Computed values

At the PET-OMat-S (machine-learned potential) level, HgZn5Se2Te4 in P3m1 shows a c44 of 17.01 GPa, a ν (Hill average) of 0.301, a polycrystalline longitudinal sound velocity of 3.495 km/s, an aggregate shear-wave velocity VS of 1.866 km/s and a ΘD (elastic) of 202.6 K.

At the DFT (PBE) level, In2AsSb in P3m1 (keeping the In2PSb lattice) shows a c44 of 17.18 GPa.

According to r2SCAN+D4, fluorite-type AuGa2 has a c44 of 7.22 GPa, a ν (Hill average) of 0.456, a polycrystalline longitudinal sound velocity of 3.159 km/s, an aggregate shear-wave velocity VS of 0.896 km/s and a ΘD (elastic) of 114.7 K. When it is measured, the Debye temperature is 196 K (fluorite).

At the DFT (r2SCAN) level, B2 RuGa in Pm-3m shows a c44 of 122.0 GPa, a ν (Hill average) of 0.306, a polycrystalline longitudinal sound velocity of 5.831 km/s, an aggregate shear-wave velocity VS of 3.085 km/s and a ΘD (elastic) of 431.0 K.

According to SevenNet-l3i5 (machine-learned potential), Ga4AlN5 in R-3m has a c44 of 85.39 GPa, a ν (Hill average) of 0.299, a polycrystalline longitudinal sound velocity of 7.357 km/s, an aggregate shear-wave velocity VS of 3.939 km/s and a ΘD (elastic) of 618.8 K.

According to SevenNet-l3i5 (machine-learned potential), PbGe3 in P-4m2 (keeping the SnGe3 lattice) has a c44 of 14.73 GPa, a ν (Hill average) of 0.412, a polycrystalline longitudinal sound velocity of 3.645 km/s, an aggregate shear-wave velocity VS of 1.413 km/s and a ΘD (elastic) of 160.3 K.

According to PET-OMat-S (machine-learned potential), CuAuZn2Ge2 in R3m has a c44 of 18.46 GPa, a ν (Hill average) of 0.411, a polycrystalline longitudinal sound velocity of 3.577 km/s, an aggregate shear-wave velocity VS of 1.388 km/s and a ΘD (elastic) of 179.3 K.

At the SevenNet-l3i5 (machine-learned potential) level, Ge3Sn3N8 in R-3m shows a c44 of 96.39 GPa, a ν (Hill average) of 0.261, a hardness (Vickers, empirical estimate) of 15.52 GPa, a polycrystalline longitudinal sound velocity of 6.842 km/s, an aggregate shear-wave velocity VS of 3.892 km/s and a ΘD (elastic) of 562.7 K.